Compound; Symmetry; Case; Method; Remark; Result
4H-SiC; -; V_C–B_Si, 4H polytype, charge -1, on the C site with 4 Si at 1.88 to 1.90 Å and the Si site with 4 C at 1.88 to 1.89 Å, atom: Si with 3 C at 1.88 to 1.94 Å, 1.9 Å from the defect; r²SCAN; the vacancy's electrons may be shared out unevenly; "net Bader charge on Si in the ground state 1.74 e; change in Si Bader charge relative to the perfect crystal -0.99 e"
beta-Ga2O3; No. 12; Pt_Ga, at the Ga site with 6 O neighbors (average distance 2.00 Å), spin moment 0 μB in the +1 charge state and 1 μB in the 0 charge state; r²SCAN; "the host also self-traps holes; such energies were too low in their lab check"; vertical emission energy for radiative hole capture at charge state 0 1.28 eV
monoclinic ZrO2; P21/c; Os on Zr's site, net spin 1 μB at charge -3 and 0 μB at charge -4, in a metastable form at charge -4; HSE06 + one-dimensional multiphonon theory; "one charge is never the lowest (negative U); it has rearranged away from the named sites; the repulsion is overstated; such values missed their lab check badly, and real capture can be far faster"; "electron capture cross-section σ_n at room temperature via direct multiphonon emission, defect charge q = -3 before capture 3.3e-22 cm²; electron capture cross-section σ_n at 150 K via direct multiphonon emission, defect charge q = -3 before capture 2e-24 cm²; electron capture cross-section σ_n at 450 K via direct multiphonon emission, defect charge q = -3 before capture 4.2e-21 cm²; C_n (300 K, direct multiphonon capture, defect charge q = -3 before capture) 2.2e-15 cm³/s; E_a of the electron capture cross section around 300 K, defect initially in charge state -3 0.18 eV"
amorphous InGaZnO4 of low density (5.24 g/cm³); -; "Ga atom (bonded to 4 O; 3.91 Å from the defect) at interstitial H (charge -1; as H on metal; nearest metals Zn at 1.6 Å, Zn at 1.8 Å, Zn at 3.3 Å, Ga at 3.4 Å and Ga at 3.7 Å)"; r²SCAN; "not checked against measurements; a learned potential made the glass; usually not the lowest form at this charge; without the cell's charged background, about 0.2 eV higher per unit of positive charge; with the core hole its sign may differ"; "Ga 1s binding energy shift without final-state effects, relative to the Ga average in the defect-free film -0.41 eV; Ga 1s BE shift (initial state only, same atom, defective minus pristine) -0.05 eV"
a-Si4O5N2; -; one CO2 molecule; transition-state theory on rev-vdW-DF2 on r2SCAN+rVV10 geometries; "not checked against measurements; a learned potential made the glass; for the intact gas, which may also react with the glass; uncertain by an order of magnitude or more; a real film may be far more permeable"; "log10 of the permeability coefficient in mol/(m·s·Pa) at infinite dilution and 25 °C, median over 5 simulation cells -42.7; log10 of the permeability coefficient in mol/(m·s·Pa) at infinite dilution and 200 °C, median over 5 simulation cells -32.7; log10 of the permeability coefficient in mol/(m·s·Pa) at infinite dilution and 400 °C, median over 5 simulation cells -27.6; log10 of the permeability coefficient in mol/(m·s·Pa) at infinite dilution and 900 °C, median over 5 simulation cells -22.4"
low quartz (SiO2); -; C_Si–As_Si, charge 0, spin 1/2, about C1 symmetry, nucleus: O with 1 C at 1.38 Å and 1 As at 1.90 Å, 1.9 Å from the atom with the most spin; HSE06; this charge is never the stable one; "principal component of A(¹⁷O) with the smallest absolute value -47.8 MHz; ¹⁷O principal hyperfine coupling constant (middle by magnitude) -48.5 MHz; largest-magnitude principal value of the ¹⁷O hyperfine tensor -195 MHz; core spin-polarisation contribution to A_iso(¹⁷O) 39.9 MHz"
bare Ru(0001) facet; -; "reaction Br* + H* → HBr (ligand's removal by adsorbed hydrogen; following HBr → Br* + H*), periodic surface cell, 1.01 nm²"; transition-state theory on rev-vdW-DF2//r2SCAN+rVV10; "not checked against measurements; the products lie above the transition state"; "log10 of the rate constant in s⁻¹ at 100 °C -15.7; log10 of the rate constant in s⁻¹ at 200 °C -9.3; log10 of the rate constant in s⁻¹ at 300 °C -5.1; log10 of the rate constant in s⁻¹ at 400 °C -2.2"
Sb in place of one W atom 5.1 Å below the Si-terminated tetragonal WSi2(112) surface; -; -; RPBE on rescaled rev-vdW-DF2 geometries; the same calculation in rev-vdW-DF2 missed its lab check on pure metals; reaction energy of Sb-for-W substitution by SbH3 gas, with 3/2 H2(g) and solid W as by-products 4.11 eV
the reaction Al(CH3CH(CH3)O)(N(CH3)2)2* → Al(CH3CH(CH3)O)(N(CH3)2)* + N(CH3)2* on Al-terminated Al3Ti(110); -; -; harmonic transition-state theory on optB88-vdW//rev-vdW-DF2; the same calculation in rev-vdW-DF2 missed its lab check on barriers; "log10(k_f/s⁻¹) at 200 °C 7.2; log10(k_f/s⁻¹) at 300 °C 8.3; log10(k_f/s⁻¹) at 400 °C 9.2; log10 of the site-normalized backward rate constant in s⁻¹ at unit coverages, 300 °C 6.8; log10 of the reaction probability per gas-surface collision at 300 °C 0.0"
Ta at the coincidence interface of Ru(0001) with β-Si3N4(0001); -; A = 1.58 nm² per solute, coincidence lattice of 25:3 surface meshes, azimuthal rotation 30°, Si3N4 strained by 2.6% and 2.6%; r²SCAN; "this method missed its lab check; an idealized interface, with no sites tried inside the Si3N4"; "Rice-Wang change in work of separation per solute atom, solute on the Ru fracture surface (negative if embrittling) 0.62 eV; work of separation with solute minus that without, per area (solute on the Ru side of the fracture) 0.06 J/m²"
amorphous In-Ga-Zn oxide (In:Ga:Zn = 3:2:1); -; "Zn atom (bonded to 4 O; 3.75 Å from the defect) at an O vacancy holding one H (charge +1; as H on metal; the missing O was bonded to 3 In and 1 Ga; nearest metals Ga at 2.1 Å, In at 2.2 Å, In at 2.3 Å, In at 2.6 Å and Zn at 3.6 Å)"; r²SCAN; "such values missed their lab check; a learned potential made the glass"; "nuclear quadrupole coupling constant C_Q of ⁶⁷Zn 24.5 MHz; asymmetry η_Q of the quadrupole coupling tensor 0.32"
gas-phase electron–TeF4 collision process yielding the TeF3⁺ fragment ion, a neutral F atom and 2 free electrons; -; -; CCSD(T)//ωB97X-D3(BJ); not checked against measurements; reaction threshold energy from thermochemistry at 0 K 12.83 eV
splitting of surface-bound CH3CH2CH2CH3 into surface-bound CH3CH2CH2CH2 and one hydrogen adatom on the molybdenum/silicon-terminated (110) face of tetragonal MoSi2; -; -; rev-vdW-DF2; this method missed its lab check; "intrinsic activation energy of the surface step, from the adsorbed reactant 1.01 eV; saddle-point energy with respect to the gaseous reactant 0.45 eV"
CCCCC adsorbed on Al/Sc-terminated Al3Sc(111); -; -; optB88-vdW//rev-vdW-DF2; the same calculation in rev-vdW-DF2 missed its lab check; energy of formation from CH4(g) and H2(g) 8.21 eV
bilayer of WSSe (S-W-Se from the bottom) on MoSSe (Se-Mo-S from the bottom) in AbA BcB stacking; -; stacking written from the bottom layer up, anion sites capitalized, lattice mismatch fully accommodated by strain; r2SCAN+rVV10; not checked against measurements; "vdW gap d_vdW (atomic plane to atomic plane) 3.089 Å; out-of-plane potential difference (top minus bottom, in vacuum) -52.8 mV; interlayer shear mode of rigid layers 17.1 cm-1; rigid-layer compressional mode frequency 29.6 cm-1; interlayer electron transfer (bottom to top) 0.93 ×10¹² cm⁻²"
bare Mo(110); -; tricarbonyl(1,3-cyclohexadiene)ruthenium adsorbed, 1.12 nm² cell, gas at 10 Pa; transition-state theory on r2SCAN+rVV10; -; log10 θ_eq of the intact molecule at 250 °C, neglecting reactions 0.0
Rh thermal ALD process CpRh(CO)2/O2 on Rh(111); -; doses: 10 Pa for 2 s then 100 Pa for 10 s, with 5 s purges; a mean-field microkinetic model on r2SCAN+rVV10//rev-vdW-DF2 (worse than guessing on published processes); "this model missed its lab check; the model has no sink for the precursor's carbon, so any that stays limits growth; no sign that the precursor is stable; the slab's lower magnetic state isn't used"; maximum ALD window temperature in a 50–400 °C scan 400 °C
ferroelectric t-PbTiO3(001) (P4mm) between (001)-oriented platinum plates with no voltage across them; -; 16 cation planes thick, ending in TiO2 below and PbO above, fcc Pt strained to fit the film, abrupt single-domain model, polarized toward the top interface, planes counted from the interface that the polarization points away from; r2SCAN+rVV10; not checked against measurements; "local cation–anion polar displacement normal to the interface at cation plane 13 0.35 Å; local cation–anion polar displacement normal to the interface at cation plane 14 0.49 Å; local cation–anion polar displacement normal to the interface at cation plane 15 0.35 Å; local cation–anion polar displacement normal to the interface at cation plane 16 0.51 Å"
a free-standing (001) film of 6 cation layers cut from monoclinic (P21/c) HfO2; -; with 3 H2O taken up on each face per 26 Å² cell; r2SCAN on r2SCAN+rVV10 geometries; "not checked against measurements; some molecules are loosely bound and turn easily; sensitive to the arrangement of H"; magnitude of the vacuum potential step across the slab 0.00 eV
the aqueous equilibrium [Ir(H2O)6]³⁺ + NO3⁻ ⇌ [Ir(NO3)(H2O)5]²⁺ + H2O; -; ligand, in any protonation state: nitrate; ωB97M-V/SMD//B3LYP-D4 with 12 explicit outer waters plus a DLPNO-CCSD(T) correction found without them; "the same calculation in ωB97M-V/SMD missed its lab check; the method's mean absolute error on like measurements is 2.3 log units"; log10 of the association constant at 25 °C 1.8
W; Im-3m; Mn on W's site; PBEsol; "a doubtful electronic state; this method missed its lab check"; principal value of the isotropic elastic dipole tensor, P (positive = expansive) -7.1 eV
gaseous InMe2(PH3)⁻; -; singlet, in loosely held pieces, anion of: dimethyl(phosphine)indium; ωB97X-D3(BJ); -; "smallest In–C separation 2.290 Å; In–P distance 3.681 Å"
orthorhombic ScSi; No. 63; (131) face, outer planes as cut: Si2/Sc/Sc/Si2 at depths of 0.0/0.4/1.7/2.1 Å, axes: 4.0 × 9.9 × 3.7 Å; RPBE//rev-vdW-DF2; not checked against measurements; specific surface energy (at mid-range chemical potentials) 1.63 J/m²
wurtzite AlN with Zn on 2.08% of the cation sites and O on 2.08% of the anion sites; -; 0 GPa, Al47ZnN47O quasirandom supercell, single configuration; r2SCAN+rVV10; -; "mean basal-plane Born effective charge of Al (⊥ c) 2.53 e; mean BEC of Al along c 2.68 e; mean basal-plane Born effective charge of Zn (⊥ c) 1.74 e; mean BEC of Zn along c 1.96 e; mean basal-plane Born effective charge of N (⊥ c) -2.52 e; mean BEC of N along c -2.67 e"
the asymmetric 43.2° grain boundary (5 -8 4)/(-10 -2 1) (Σ35) in fcc Cu; -; -; r²SCAN; not checked against measurements; grain boundary energy 1.03 J/m²
the aqueous cleavage of the Si-O bond of Si(CH3)2F-OSiH3 (a cluster model of a low-k organosilicate) by HF with H3O⁺; -; 3 further explicit waters, etchant at 1 mol/L, its parts already together, direct path with no adduct; ωB97M-V/C-PCM//B3LYP-D4; "this method missed its lab check; the change with temperature is unreliable; a lower path may exist"; log10 of the per-bond transition state theory rate in s⁻¹ at 80 °C with 1 M preformed etchant complex -3.5
non-crystalline In–Ga–Zn oxide with [In]:[Ga]:[Zn] = 10:1:1; -; O atom (bonded to 4 In at 2.14 to 2.23 Å), quenched, defect-free, sample ID 1; r²SCAN; "such values missed their lab check; a learned potential made the glass"; "NQCC C_Q for ¹⁷O 2.15 MHz; asymmetry η_Q of the quadrupole coupling tensor 0.78"
cubic Si; No. 227; Si-site B impurity at the 90-degree Shockley partial dislocation, Burgers vector 1/6⟨112⟩, line along ⟨110⟩, glide plane (111), core structure: glide set, with the double-period reconstruction, one defect per 15.4 Å of line; dielectric-dependent r2SCAN hybrid on r2SCAN geometries; the same calculation in r2SCAN missed its lab check; binding energy to the dislocation in charge state -1 (positive = attractive) 0.41 eV
undercoordinated C atom with three Si neighbours near the interface of 4H-SiC/SiO2 on the polar faces of the 4H-SiC; -; 0.8 Å into the 4H-SiC from interface 2, the C face, (000-1), of 4H-SiC against SiO2, total charge +1, reaction: among the atoms of C-H + H in a bond of the channel, a step that breaks C-H and Si-H and forms C-H and C-Si; r²SCAN; "one path at one site in one model; the products have a lower arrangement; the same calculation in HSE06 missed its lab check"; energy of the final state relative to the neutral dangling bond alone, H2 in the gas and a hole at the valence edge of 4H-SiC -1.34 eV
wurtzite ZnO alloyed with Na and Sc at 4.17% and 4.17% of the cation sites, respectively; -; cell relaxed to zero stress, single Zn44Na2Sc2O48 SQS, all units switched together via the layered hexagonal phase; HSE06 on r2SCAN+rVV10 geometries; -; calculated band gap E_g (at the transition state) 2.72 eV
Dy2O3; Ia-3; interstitial Mo; DD-RSH-CAM; -; Mo–O nearest-neighbour bond length for charge 0 2.29 Å
amorphous Ga-Zn-O with Ga:Zn = 1:1; -; "O atom (neighbours Ga at 1.92 Å (which has 4 O), Ga at 1.96 Å (3 O), Zn at 1.97 Å (4 O), Zn at 2.07 Å (4 O); 3.31 Å from the defect) at an O vacancy (charge +1; the missing O was bonded to 2 Ga and 1 Zn; nearest metals Ga at 1.9 Å, Zn at 1.9 Å, Ga at 2.5 Å, Zn at 3.0 Å and Ga at 3.4 Å)"; r²SCAN; "not checked against measurements; a learned potential made the glass; this form is never the stable one in HSE06"; "oxygen-17 isotropic hyperfine coupling (HFC) -55.4 MHz; ¹⁷O hyperfine coupling A_xx (smallest-magnitude principal value) -44.7 MHz; principal ¹⁷O hyperfine coupling constant of intermediate magnitude -44.9 MHz; ¹⁷O hyperfine principal value (largest in magnitude) -76.6 MHz"